Computed values

the reaction Si2Cl6* → SiCl2SiCl3* + Cl* on Si-terminated Mo3Si(110) precovered with 5.9 Br per nm², 1.35 nm² cell by harmonic transition-state theory on RPBE//rev-vdW-DF2 (remark: DFT didn't follow the whole path; may be too fast, as any rise to the separated fragments isn't counted; the reactant is unbound in this method, so this means little) => log10 of the forward rate coefficient in s⁻¹ at 200 °C -11.9, log10 of the forward rate coefficient in s⁻¹ at 300 °C -7.7, log10 of the forward rate coefficient in s⁻¹ at 400 °C -4.8
Ni(iPr-amd)2* → Ni(CH3CH(CH3)NC(CH3)NC(CH3)CH3)(iPr-amd)* + H* on Al/Ni-terminated NiAl(110) at a C2H5 precoverage of 3.0 nm⁻², 1.64 nm² cell, iPr-amd: N,N'-diisopropylacetamidinate by harmonic transition-state theory on r²SCAN+rVV10//rev-vdW-DF2 (remark: the same calculation in rev-vdW-DF2 missed its lab check on clean surfaces' barriers; may be too fast, as any rise to the separated fragments isn't counted) => log10 of the forward rate coefficient in s⁻¹ at 200 °C 3.6, log10 of the forward rate coefficient in s⁻¹ at 300 °C 5.6, log10 of the forward rate coefficient in s⁻¹ at 400 °C 7.1, log10(reaction probability per collision from the gas) at 300 °C, site blocking by the layer ignored -5.3